With MS-B86bl, we obtain for NiPt3Al8 (No. 221) a near-Fermi-level density of states (DOS, window half-width ≈ 0.4 eV) of 0.405 states/eV per atom. With HSEsol, we obtain for Mn2Ni3Cu (No. 123) (at the lattice parameters of Mn2Pd3Cu) (remark: doubtful: it relaxed to a cell whose proportions differ from the given one's by over 8%) a computed band gap of 0.0 eV. With DFT-LDA, we obtain for Sr2ZnPbS4 (No. 10) an electron effective mass m* of 0.23 m₀. With DFT-LDA, we obtain for YCuIn5 (No. 123) (remark: doubtful: it includes the strain energy of another functional's geometry) a formation energy of -0.3 eV atom⁻¹. Calculations on MnCoNi4 (No. 47) with MEAM (force field) yield a V/N of 11 Å³ per atom. Calculations on ordered CaGaAlSe1.5S2.5 (No. 1) with r2SCAN+rVV10 yield a formation energy of -1.4 eV atom⁻¹. Calculations on BiSbIn2O6 (No. 146) with BEEF-vdW yield a V/N of 16 Å³ per atom. With GFN1-xTB (tight binding), we obtain for anti-CdI2-type Ti2O (P-3m1) (+3% shear strain between [11-20] and [1-100]) a lowest zone-center optical phonon frequency (negative if imaginary) of 155.2 1/cm. Calculations on TaNi5 (No. 216) (uniaxial [111] strain of +1.2%) with optB88-vdW yield a computed band gap of 0.0 eV. With HSE06 hybrid DFT, we obtain for MgCdZn3Te5 (R3m) a computed direct gap Eg,dir of 2.026 eV. Calculations on Cu2GaBTeSe3 (No. 1) with r2SCANh (remark: doubtful: it includes the strain energy of another functional's geometry) yield a mixing enthalpy with respect to I-4 Cu2GaBSe4 and I-4 Cu2GaBTe4 of 16.89 meV/atom. With SCAN+rVV10, we obtain for BaRhGeSi2 (I4mm) a near-Fermi-level density of states (DOS, window half-width ≈ 0.2 eV) of 0.376 states/eV per atom.